Calculated properties

crystal & symmetry & system & method & remark & result \\
\hline
C on Si's site near the interface of nitrided SiO2 on the polar faces of 4H-SiC & - & 0.7 Å into the 4H-SiC from interface 1, the Si face, (0001), of 4H-SiC against nitrided SiO2, at a site bonded to 3 C + 1 N & HSE06 & one site in one model & net spin moment, q = +1 1 μB; C–N bond length, the shortest bond of the C atom, in charge state +1 1.359 angstrom; Q(C) from IAO analysis, charge state +1 0.27 e; Hirshfeld spin population of the most spin-polarized atom, C, charge state +1 0.57 μB \\
(0001) face of wurtzite-structure ZnO after hydroxylation, carrying 5.6 OH bridges per nm² & - & I atom (bonded to Si; accepting an H bond from O) of intact adsorbed SiH2I2, coverage 0.92 per nm² & PBEsol ΔSCF on r2SCAN+rVV10 geometries & not checked against measurements; the slab has an unscreened polarization field; at best metastable, as a reacted form is lower; a bond of the surface opens & I 3d5/2 BE shift (reference: I attached to Si in SiH$_{2}$I$_{2}$ vapor) -4.73 eV \\
rearranged bare monoclinic ZrO$_{2}$(001) after adsorption of 5.6 HBr/nm² & - & removal of one surface atom as H2O(g), 1.07 nm² cell & r2SCAN+rVV10 & not checked against measurements; a rebuilt layer, which a real surface needn't reach; an upper bound & E$_{removal}$ (easiest site found, any ligands from the surface) 1.47 eV \\
solid Os(C10H16)(cod) (C10H16 has SMILES C=C[CH-]CCC(C)=C([CH2-])C) & - & molecular crystal, space group Pbca, 8 formula units per primitive cell, hypothetical packing copied from the Ru analogue & r2SCAN-D4//rev-vdW-DF2 & the same calculation in rev-vdW-DF2 missed its lab check on differences between like compounds & sublimation energy excluding zero-point and thermal contributions 104.0 kJ mol⁻¹; ΔH$_{sub}$(298 K) estimated as ΔE$_{static}$ − 2RT 99.1 kJ mol⁻¹; ΔE$_{disp}$ (D4 part of the static sublimation energy) 74.5 kJ mol⁻¹ \\
WO2F adsorbed on Si-terminated tetragonal WSi2(112) precovered with 4.8 O per nm² & - & 1.24 nm² cell & rev-vdW-DF2 & this method missed its lab check on clean surfaces; the surface itself rearranges & adsorption energy E$_{ads}$ (negative = bound) -4.29 eV; change in E$_{ads}$ with respect to the pristine surface (positive = less strongly bound) 0.33 eV \\
the reaction H2O* → OH* + H* on Rh(211) precovered with 1.7 acac per nm² & - & 1.78 nm² cell, acac: acetylacetonate & harmonic transition-state theory on r2SCAN+rVV10//rev-vdW-DF2 & the same calculation in rev-vdW-DF2 missed its lab check on clean surfaces' barriers; any barrier to entering the layer is left out; the slab's lower magnetic state isn't used & log10 of the reactive sticking coefficient at 300 °C, neglecting site blocking by the layer -1.6 \\
F/Mo(100) at a coverage of 20.2 atoms/nm² & - & recoil ejection of F from the surface, kick along the outward normal to the F atom, which has 1 F-Mo bond to the surface and is outermost, 0.79 nm² cell at 0 K & PBEsol on r2SCAN geometries & the same calculation in r2SCAN missed its lab check on differences between elements' cohesive energies; may be of another electronic state than r2SCAN's; not converged with the k-mesh & neutral F removal energy at frozen geometry 6.21 eV \\
monoclinic HfO2 & P21/c & F on O's site next to In on Hf's site, charge -1, spin 1/2, on the O site with 3 Hf at a mean 2.08 Å, about C1 symmetry, nucleus: O with 3 Hf at 2.10 to 2.16 Å and 1 In at 2.33 Å, 2.33 Å from the atom with the most spin & PBEsol on HSE06 geometries & this charge is never the stable one & ¹⁷O isotropic hyperfine coupling constant -95.5 MHz; ¹⁷O dipolar hyperfine coupling T (A∥ = a$_{iso}$ + 2T) -5.74 MHz; C$_{Q}$(¹⁷O) -0.66 MHz; local spin population from Voronoi analysis 0.067 electrons \\
F_O defect in melt-quenched amorphous InGaZnO$_{4}$ (quench rate: 3 K/ps) & - & at an O site originally bonded to Ga at 1.84 Å, Ga at 1.86 Å, In at 2.20 Å & HISS & a learned potential made the glass; not checked against measurements; one site in one model & Fermi level, counted upwards from the conduction band minimum, at which the ion takes two electrons and parts into a neutral O vacancy and a distant ion (charge +1) 0.21 eV \\
the reaction CHCHCHC* → CHCHCC* + H* on Al/Cu-terminated η2-CuAl(001) (axes b < c < a) & - & - & harmonic transition-state theory on optB88-vdW//rev-vdW-DF2 & the same calculation in rev-vdW-DF2 missed its lab check on barriers & log10 k$_{fwd}$ (s⁻¹) at 200 °C -4.8; log10 k$_{fwd}$ (s⁻¹) at 300 °C -1.8; log10 k$_{fwd}$ (s⁻¹) at 400 °C 0.4; log10 of the backward rate constant in site⁻¹ s⁻¹ at 300 °C and unit coverages 1.4 \\
reaction AlCpI* → AlI* + (Cp)* on Al/Cu-terminated θ-CuAl2(101) & - & - & r2SCAN+rVV10//rev-vdW-DF2 & this method puts whole depositions too far uphill & surface reaction energy ΔE, each adsorbate in its own cell -0.07 eV \\
tetragonal ZrO$_{2}$:Mg,Mo (P42/nmc, 6.25% Mg and 6.25% Mo relative to all cations) & - & stress-free, one quasi-random Zr28Mg2Mo2O64 cell & r2SCAN+rVV10 & the tetragonal cell is distorted, and is tetragonal only on average & density ρ 5.891 g/cc \\
4H-SiC & P6$_{3}$mc & phosphorus substitutional on silicon adjacent to a titanium substitutional on silicon, 4H polytype, charge +1, on the Si site with 4 C at 1.88 to 1.89 Å & r2SCAN & such values missed their lab check & initial-state C 1s core-level binding energy shift relative to the pristine crystal for an atom 3.4 Å from the defect center (higher value of 2 inequivalent site types at that distance) 0.54 eV; initial-state shift in Si 2p core-electron binding energy (ΔCEBE) from its perfect-crystal value, for a single atom 3.5 Å from the defect center 0.33 eV; Si 2p binding energy shift from the defect-free crystal in the initial-state approximation, for one atom 4.1 Å from the defect centre (lower value of 2 site types at this distance) 0.29 eV; Si 2p BE(defective) − BE(pristine), initial state only, 2-atom mean for the higher-valued of 2 kinds of site at 4.1 Å from the defect centre 0.46 eV; initial-state shift in Si 2p core-electron binding energy (ΔCEBE) from its perfect-crystal value, for a single atom 4.6 Å from the defect center 0.39 eV \\
a shorted capacitor of wurtzite Al0.67Sc0.33N (0001) between Pt(111) electrodes & - & 8 cation planes thick, ordered alloy with zigzag chains of the rarer cation, fcc Pt strained to fit the film, abrupt single-domain model, polarized from bottom to top, with one added H atom in the layer of cation plane 3 from the bottom, one per 55 Å², neutral cell, planes counted from the interface that the polarization points away from & r2SCAN+rVV10 & not checked against measurements & band shift ΔE in cation layer 7 (defective minus pristine, Fermi levels aligned) -0.18 eV; band shift ΔE in cation layer 8 (defective minus pristine, Fermi levels aligned) -0.08 eV \\
the aqueous cleavage of the W-O bond of WO2(OH)-OWO2OH (a cluster model of WO3) by water & - & 6 further explicit waters, in pure water, hydrolysis & PBE0-D3(BJ)/SMD//B3LYP-D4 & this method missed its lab check; the change with temperature is unreliable; the metal has fewer neighbors than in many solids, so may react far more easily than its film; the metal may hold too few waters; ωB97M-V's barriers on metals are below measured ones; forms with a further bridge, which can be much lower, were left out & log10(k$_{Eyring}$/s⁻¹) per bond at 80 °C in pure water 6.0; log10(k$_{Eyring}$/s⁻¹) per bond at 160 °C in pure water 7.1 \\
rock salt AlN with Mg on 6.25% of the cation sites and Mo on 2.08% of the cation sites & - & stress-free, one quasi-random Al44Mg3MoN48 cell & HSE06 on r2SCAN+rVV10 geometries & the same calculation in r2SCAN+rVV10 missed its lab check & relative energy with respect to the wurtzite phase 243.4 meV per formula unit \\
antipolar orthorhombic (Pbca) HfO$_{2}$ co-doped with 3.12 cat.% Sc and 3.12 cat.% P & - & stress-free, one quasi-random Hf30ScPO64 cell & LDA & not checked against measurements & pseudocubic short-axis length 4.944 angstrom; intermediate pseudocubic lattice constant 5.015 angstrom; largest of the three pseudocubic cell lengths 5.183 angstrom \\
H-covered AlN(0001)-2×2 with N adatoms & - & reaction B(C2H5)3(g) + H* → B(C2H5)2* + C2H6(g) (exchange with a surface group; the molecule's C atom bonds to the surface group's H atom, and the rest of the molecule stays on the surface) at a surface N adatom, 1.00 nm² cell & r2SCAN+rVV10 & its k-points omit Γ, so the gap may be too wide & highest occupied orbital energy E$_{HOMO}$ of the unreacted slab (vacuum level at zero) -6.34 eV; energy of the slab's lowest unoccupied state relative to the vacuum level before reaction -1.99 eV; energy of the slab's highest occupied state with respect to vacuum after reaction and desorption of any gaseous byproduct -5.77 eV; E$_{LUMO}$ of the reacted slab vs. vacuum (any gas-phase product removed) -2.04 eV \\
diamond cubic Si & Fd$\bar{3}$m & bismuth substitutional adjacent to interstitial silicon, net spin 1 μB at charge +2 and 0 μB at charge +1, in a metastable form at charge +1 & DD-r2SCAN & one charge is never the lowest (negative U); it has rearranged away from the named sites; the pair isn't bound at some charges; from an extrapolated curve; such barriers missed their lab check, and real ones can be far lower & E$_{b}$,p (classical, CC diagram, q = +1 before capture) 0.01 eV \\
low-density amorphous form of SiO$_{2}$ & - & reaction Si-O + NH3 → Si-NH2 + H-O of one molecule with one Si-O bond, at one 1.63 Å bond picked for a low transition state, with the attacked Si bonded to 4 O, and the leaving O to 2 Si at an angle of 125° to the bond & transition-state theory on r2SCAN+rVV10 & not checked against measurements; the glass is a bond-switching model; no tunnelling or back reaction & log10 of the pre-exponential factor in s⁻¹ at 25 °C, including the zero-point contribution 14.7; log10 of the rate constant in s⁻¹ from the pre-reaction complex at 400 °C 2.6; log10 per-bond rate (s⁻¹, equilibrated with 1 bar of gas, 400 °C) 0.0; log10 of the pre-exponential factor in s⁻¹ at 400 °C, including the zero-point contribution 13.7; log10 of the rate constant in s⁻¹ from the pre-reaction complex at 900 °C 7.0; log10 per-bond rate (s⁻¹, equilibrated with 1 bar of gas, 900 °C) 2.2 \\
vacuum-separated Hf$_{0.5}$Zr$_{0.5}$O$_{2}$ (101) slab containing 6 cation planes and constructed from the tetragonal structure (space group P42/nmc) & - & indexed on a 3.6 × 3.6 × 5.2 Å cell, Hf and Zr in alternate planes, bare, doped with 2 Lu for Hf and 1 O vacancy per 45 Å² cell, dopants in the second cation layer & r2SCAN+rVV10 & not checked against measurements; the k-mesh can miss a band edge; 4f levels left out & ionization energy (IE) on the side nearer the dopant atoms 6.11 eV; IP (far surface) 7.15 eV; E$_{vac}$ − E$_{CBM}$ at the surface near the dopants 1.91 eV; electron affinity of the far surface 2.95 eV; calculated band gap (counting any surface states) 4.20 eV \\
the gas-phase protolysis WBr5 + CH3CH(CH3)OH → W(CH3CH(CH3)O)Br4 + HBr & - & - & ωB97X-D3(BJ) & - & activation entropy ΔS‡ at 298 K and 1 bar for the doublet pathway from isolated reactants -189.6 J/(mol K); ZPE(TS) − ΣZPE(isolated reactants) for the doublet path -11.5 kJ mol⁻¹ \\
diamond (C) & - & oxygen substitutional adjacent to a tin substitutional, charge +1, spin 1/2, about Cs symmetry & DD-PBE0 on HSE06 geometries & - & integrated spin density summed over all C sites 0.90 electrons; integrated spin density summed over all O sites 0.09 electrons; integrated spin density summed over all Sn sites 0.01 electrons \\
amorphous silicon oxycarbide with 9% C and no H (modelled as Si42C10O64) & - & reaction Si-C + CH3OH → Si-OCH3 + H-C of one molecule with one Si-C bond, at one 1.97 Å bond picked for a low product, with the attacked Si bonded to 3 O and 1 C, and the leaving C to 4 Si at angles of 100°, 110° and 111° to the bond, at the transition state & r2SCAN+rVV10 & the glass is a bond-switching model; other bonds change too; the highest of 3 saddles; the H passes by way of another atom; a higher saddle may lie on the way & net charge on the attacked Si by Bader partitioning 3.12 e; atoms-in-molecules (AIM) net charge of the leaving carbon -2.66 e; Bader charge on the O atom of the molecule -1.33 e; Bader effective charge of the H atom that undergoes transfer 0.66 e \\